When MgTiO3 (R-3) is measured, the band gap is 3.7 eV (298 K). When LiNbO3-type MgTiO3 (R3c) is calculated with PBE0, the calculated widest band gap in the vicinity of the Fermi level is 5.900 eV and the calculated HOMO-LUMO gap is 5.900 eV. When AgC4N3 (Ima2, No. 46) is calculated with HSE06+D3(BJ), the calculated widest band gap in the vicinity of the Fermi level is 4.839 eV and the calculated HOMO-LUMO gap is 4.839 eV.